single Si adatom on clean α-Al2O3(0001) by transition-state theory on PBEsol (remark: the same calculation in r2SCAN+rVV10 missed its lab check on barriers; the prefactor is assumed, and may be tenfold off) -> surface-diffusion hop rate per path, lowest-barrier direction, 25 °C 1000 s⁻¹, surface-diffusion hop rate per path, lowest-barrier direction, 100 °C 120000 s⁻¹, surface-diffusion hop rate per path, lowest-barrier direction, 250 °C 2.9e+07 s⁻¹, surface-diffusion hop rate per path, lowest-barrier direction, 400 °C 6.5e+08 s⁻¹
perovskite-type CaTiO3 in which barium replaces 4 of the calcium atoms and hafnium replaces 4 of the titanium atoms in 8 formula units, one special quasirandom structure, stress-free, space group P1 by DD-PBE0 on r²SCAN+rVV10 geometries (remark: not checked against measurements) -> computed E_gap 4.38 eV
α-quartz silica, defect pair of a C dopant on a Si site and K in an interstitial position, charge 0, spin 1/2, about C1 symmetry, nucleus: K with 7 O at 2.35 to 2.80 Å and 1 C at 3.04 Å, part of the defect, 3.04 Å from the atom with the most spin by DD-PBE0 on HSE06 geometries (remark: the isotropic part lacks core polarization) -> ³⁹K isotropic hyperfine coupling constant A_iso 2.87 MHz, b for ³⁹K (A∥ = a + 2b) 0.22 MHz
m-ZrO2 (-111) slab in vacuum (P21/c, 6 cation layers), In-doped in the top cation layer, 2 In on Zr sites and 1 oxygen vacancy per 44 Å², unpassivated by PBEsol on r²SCAN+rVV10 geometries (remark: the same calculation in r2SCAN+rVV10 missed its lab check) -> segregation energy of In from the film's middle, negative if favorable -0.830 eV per In
the reaction AlH2(dmap)* → AlH2* + dmap* on Al/Cu-terminated η2-CuAl(001) (axes b < c < a), dmap: 1-dimethylamino-2-propoxide by harmonic transition-state theory on RPBE//rev-vdW-DF2 -> log₁₀ of the forward rate constant kf (s⁻¹) at 200 °C -3.7, log₁₀ of the forward rate constant kf (s⁻¹) at 300 °C -0.6, log₁₀ of the forward rate constant kf (s⁻¹) at 400 °C 1.6, log10 of the reverse reaction rate per site in s⁻¹ at unit coverages and 300 °C 5.0, log10 of the reactive uptake coefficient per gas-surface collision at T = 300 °C -7.7
fragmentation of adsorbed Ni(PF3)3 into Ni(PF3)2 and PF3 adspecies on Al-terminated NiAl(100) by rev-vdW-DF2 (remark: this method missed its lab check; only an estimate, as no saddle converged) -> ETS − EIS, with the adsorbed reactant as initial state 0.68 eV
bare anatase TiO2(101), Al atom (in CH3Al; bonded to C, and to 3 O of the surface) of the adsorbed product of the step AlMe2* → AlMe* + Me* (earlier: AlMe3 monomer dissociates at its bond to Me), coverage 0.86 per nm² by r²SCAN ΔSCF on r²SCAN+rVV10 geometries (remark: not checked against measurements; the product may have lower forms) -> ΔBE(Al 2p3/2) vs. Al bonded to 3 C in AlMe3(g) -0.13 eV, initial-state contribution to the Al 2p3/2 core-level binding-energy shift relative to Al bonded to 3 C in gaseous AlMe3 1.45 eV, core-hole screening contribution to the Al 2p3/2 BE shift, referenced to Al bonded to 3 C in gaseous Al(CH3)3 -1.58 eV
V_O near the Al2O3/Al0.25Ga0.75N(0001) interface, a-Al2O3/Al0.25Ga0.75N(0001) Ga-face, interface 1, 3.1 Å into the a-Al2O3, site bonded to 3 Al by HISS (remark: one site in one model; shallow levels aren't counted; a lower structure may be missing) -> stable defect charge at EF − EV = 0, with EV that of Al0.25Ga0.75N 2 e, stable defect charge state at EF = EC of Al0.25Ga0.75N 0.00 e
RuTi [No. 221], Cr diffusion via vacancies, occupying the Ti lattice site, associated with a missing Ti atom by optB86b-vdW on r²SCAN geometries (remark: not checked against measurements; an upper bound; activation energies built on it missed their lab check) -> 3D migration barrier 2.62 eV, highest transition-state energy among the impurity hops, referenced to the ground-state impurity–vacancy complex 2.58 eV
pristine Si(100) in the p(2×2) buckled-dimer reconstruction after an uptake of 1.7 H atoms nm⁻², recoil ejection of SiH from the surface, entire SiH fragment knocked perpendicularly away from the surface, initially held by 3 Si–Si bonds with its Si atom 1.38 Å lower than the highest atom, lateral cell area 1.18 nm², 0 K by RPBE on r²SCAN geometries (remark: the same calculation in r2SCAN missed its lab check on differences between elements' cohesive energies) -> unrelaxed removal energy of neutral SiH (all atoms fixed) 6.14 eV
fcc Rh Σ9 (114)[1-10] symmetrical tilt grain boundary containing Mn, 0.82 at/nm² of solute by GGA-PBEsol (remark: the same calculation in r2SCAN missed its lab check) -> segregation energy at the most stable site, relative to the most stable site in bulk Rh (negative = bound) -0.07 eV
gas-phase dissociation WCl5(NHtBu) → WCl5 + NHtBu by r²SCAN-D4//ωB97X-D3(BJ) (remark: not checked against measurements) -> energy required to break the bond at T = 0 K 2.25 eV
amorphous Ga-Zn oxide (Ga:Zn = 1:5), O atom (bonded to 1 Ga and 3 Zn; 3.93 Å from the defect) at an O vacancy holding one H (charge -1; as H on metal; the missing O was bonded to 1 Ga and 3 Zn; nearest metals Ga at 1.6 Å, Zn at 1.7 Å, Zn at 2.1 Å, Zn at 2.2 Å and Zn at 3.0 Å) by r²SCAN (remark: not checked against measurements; a learned potential made the glass; it may ionize in a larger cell; metals trap two of the electrons, and in HSE06 such forms are almost never as stable as charge +1; without the cell's charged background, about 0.2 eV higher per unit of positive charge; with the core hole its sign may differ) -> O 1s binding energy shift without final-state effects, relative to the O average in the defect-free film 0.10 eV, O 1s binding energy shift in the initial-state approximation, relative to the same atom without the defect -0.02 eV
bare wz-ZnO(10-10) surface, reaction SiH2(NEt2)2 → SiH2(NEt2)* + NEt2* (dissociative adsorption), in-plane supercell area 1.34 nm² by RPBE//r²SCAN+rVV10 (remark: not checked against measurements) -> adsorption energy before reaction (negative if bound) -0.22 eV, overall reaction energy, from the separated reactants to the product -0.04 eV, E(product, best site found) − E(separated reactants) 0.19 eV
monoclinic HfO2 [P21/c], Nb on Hf's site next to interstitial F, in its lowest form at each charge by DD-r²SCAN (remark: not checked against measurements) -> Ω_rel for q = -1 with EF at the valence-band maximum 2.6 Å3, relaxation volume at charge -1, Fermi level at the bottom of the conduction band 1.3 Å3
the reaction Cu(CF3C(O)CC(CF3)O)* → Cu* + CF3C(O)CC(CF3)O* on Al/Cu-terminated θ-CuAl2(101) by harmonic transition-state theory on optB88-vdW//rev-vdW-DF2 (remark: the same calculation in rev-vdW-DF2 missed its lab check on barriers; an earlier saddle may be higher) -> log₁₀ of the forward rate constant kf (s⁻¹) at 200 °C 9.2, log₁₀ of the forward rate constant kf (s⁻¹) at 300 °C 9.8, log₁₀ of the forward rate constant kf (s⁻¹) at 400 °C 10.2, log10 of the reverse reaction rate per site in s⁻¹ at unit coverages and 300 °C 7.2